First-principles data

Q: What does r²SCAN+U give for CaGe$_{2}$VO$_{6}$ [C2/c]?
A: The largest sphere-integrated spin magnetisation is 2.22 Bohr magnetons.

Q: What does DFT-r2SCAN give for Bi$_{2}$Pt$_{2}$Y$_{7}$ [Imm2]?
A: The largest sphere-integrated spin magnetisation is 0.34 Bohr magnetons.

Q: What does r²SCAN+rVV10 give for RuY$_{6}$Br$_{10}$ [P$\bar{1}$]?
A: The largest sphere-integrated spin magnetisation is 0.17 Bohr magnetons.

Task: estimate the r²SCAN+U result for TaSnCrO$_{6}$ [P$\bar{3}$1c].
Answer: largest sphere-integrated spin magnetisation 2.50 Bohr magnetons and ΔE (lowest non-altermagnetic order minus lowest altermagnetic order) -1.4 meV per magnetic atom

Task: estimate the DFT-r2SCAN result for AuGaCr4S8 [F-43m].
Answer: largest sphere-integrated spin magnetisation 2.73 Bohr magnetons and ΔE (lowest non-altermagnetic order minus lowest altermagnetic order) -47 meV per magnetic atom

Task: estimate the DFT-r2SCAN result for Pt$_{4}$EuGe$_{12}$ [Im$\bar{3}$].
Answer: largest sphere-integrated spin magnetisation 6.79 Bohr magnetons

Task: estimate the DFT-r2SCAN result for InCo$_{2}$La$_{8}$ [C2/m].
Answer: largest sphere-integrated spin magnetisation 0.45 Bohr magnetons

Task: estimate the DFT-r2SCAN result for EuOF [R$\bar{3}$m].
Answer: largest sphere-integrated spin magnetisation 5.96 Bohr magnetons

Task: estimate the DFT-r2SCAN result for Ti$_{3}$Te [Pm$\bar{3}$m].
Answer: largest sphere-integrated spin magnetisation 0.46 Bohr magnetons

Task: estimate the DFT-r2SCAN result for Hf3FeGa3 [C2/m].
Answer: largest sphere-integrated spin magnetisation 2.47 Bohr magnetons

Task: estimate the DFT-r2SCAN result for Co$_{2}$Sr$_{2}$P$_{2}$N [C2/m].
Answer: largest sphere-integrated spin magnetisation 1.17 Bohr magnetons

Task: estimate the r²SCAN+U result for PuURa$_{2}$O$_{6}$ [Fm$\bar{3}$m].
Answer: largest sphere-integrated spin magnetisation 4.32 Bohr magnetons

Q: What does DFT-r2SCAN give for MnSc$_{3}$ [Cmcm]?
A: The largest sphere-integrated spin magnetisation is 3.84 Bohr magnetons.

Q: What does DFT-r2SCAN give for Cu$_{2}$O$_{2}$F [C2/c]?
A: The largest sphere-integrated spin magnetisation is 0.24 Bohr magnetons and the ΔE (lowest non-altermagnetic order minus lowest altermagnetic order) is -3.7 meV per magnetic atom.

Q: What does r²SCAN+U give for Ag3CoF6 [P21/c]?
A: The largest sphere-integrated spin magnetisation is 3.08 Bohr magnetons, the average spin splitting within 1 eV below the valence band maximum is 0.011 eV, the mean spin splitting ⟨ΔE$_{s}$⟩ of the empty bands (lowest 1 eV) is 0.010 eV and the ΔE (lowest non-altermagnetic order minus lowest altermagnetic order) is 0.4 meV per magnetic atom.

Q: What does DFT-r2SCAN give for GaCrTi$_{2}$ [P4/mmm]?
A: The largest sphere-integrated spin magnetisation is 1.10 Bohr magnetons.

Q: What does DFT-r2SCAN give for Ga$_{2}$TiHf$_{2}$ [P4/mbm]?
A: The largest sphere-integrated spin magnetisation is 1.22 Bohr magnetons and the ΔE (lowest non-altermagnetic order minus lowest altermagnetic order) is -103 meV per magnetic atom.

Q: What does DFT-r2SCAN give for AuVTi$_{2}$ [Ama2]?
A: The largest sphere-integrated spin magnetisation is 1.62 Bohr magnetons and the ΔE (lowest non-altermagnetic order minus lowest altermagnetic order) is -34 meV per magnetic atom.

Q: What does DFT-r2SCAN give for PaLi$_{2}$K$_{2}$S$_{4}$ [C2/m]?
A: The largest sphere-integrated spin magnetisation is 0.93 Bohr magnetons.

Task: estimate the r²SCAN+U result for MnZn$_{2}$Tl$_{3}$F$_{9}$ [P$\bar{3}$m1].
Answer: largest sphere-integrated spin magnetisation 4.28 Bohr magnetons

Task: estimate the DFT-r2SCAN result for RuCo$_{3}$Y$_{3}$ [Cmcm].
Answer: largest sphere-integrated spin magnetisation 1.61 Bohr magnetons and ΔE (lowest non-altermagnetic order minus lowest altermagnetic order) -97 meV per magnetic atom

Q: What does DFT-r2SCAN give for Cr$_{22}$MoC$_{6}$ [Fm$\bar{3}$m]?
A: The largest sphere-integrated spin magnetisation is 2.31 Bohr magnetons.

Q: What does DFT-r2SCAN give for Bi$_{2}$TiZr$_{2}$Sc [I4mm]?
A: The largest sphere-integrated spin magnetisation is 1.40 Bohr magnetons.

Task: estimate the r²SCAN+U result for FeBiBa$_{2}$O$_{5}$ [Cmc2$_{1}$].
Answer: largest sphere-integrated spin magnetisation 3.67 Bohr magnetons and ΔE (lowest non-altermagnetic order minus lowest altermagnetic order) -85 meV per magnetic atom

Q: What does DFT-r2SCAN give for Ir$_{2}$Rh$_{2}$Fe [Immm]?
A: The largest sphere-integrated spin magnetisation is 3.09 Bohr magnetons.

Task: estimate the r²SCAN+rVV10 result for TlCoZrSe3 [P21/m].
Answer: largest sphere-integrated spin magnetisation 1.82 Bohr magnetons

Q: What does DFT-r2SCAN give for Fe$_{4}$Hf$_{2}$ScSi$_{4}$ [C2/m]?
A: The largest sphere-integrated spin magnetisation is 2.46 Bohr magnetons and the ΔE (lowest non-altermagnetic order minus lowest altermagnetic order) is -155 meV per magnetic atom.

Q: What does DFT-r2SCAN give for Rh$_{2}$Cr [P6$_{3}$/mmc]?
A: The largest sphere-integrated spin magnetisation is 2.45 Bohr magnetons.

Task: estimate the r²SCAN+rVV10 result for Fr2RhO3 [Cmcm].
Answer: largest sphere-integrated spin magnetisation 0.42 Bohr magnetons

Q: What does r²SCAN+U give for triplite-type Co$_{2}$PO$_{4}$F?
A: The largest sphere-integrated spin magnetisation is 2.63 Bohr magnetons, the average spin splitting within 1 eV below the valence band maximum is 0.025 eV, the mean spin splitting ⟨ΔE$_{s}$⟩ of the empty bands (lowest 1 eV) is 0.009 eV and the ΔE (lowest non-altermagnetic order minus lowest altermagnetic order) is -0.5 meV per magnetic atom.

Q: What does r²SCAN+U give for MnNa$_{2}$P$_{2}$O$_{7}$ [P$\bar{1}$]?
A: The largest sphere-integrated spin magnetisation is 4.25 Bohr magnetons.

Task: estimate the DFT-r2SCAN result for Gd2W4O15 [P-1].
Answer: largest sphere-integrated spin magnetisation 6.87 Bohr magnetons